formula, space group, method, field gradient Vzz (Hf) [×10²¹ V/m²], quadrupole coupling size (Hf) [MHz], highest NQR line (Hf) [MHz]
Ir₅HfSc₄, No. 123, DFT (r2SCAN), -2.85, 232, 49.8